molybdenum disilicide (MoSi₂) [P6₂22], C40 structure, in shear on (11-21) along [1-100], other stresses relaxed
functional: RPBE
remark: treated as a metal, though r2SCAN gives it a small gap
true shear stress (at 19.6% shear strain): 21.0 GPa
true shear stress (at 21% shear strain): 20.9 GPa
true shear stress (at 22.8% shear strain): 20.3 GPa
true shear stress (at 24.5% shear strain): 19.4 GPa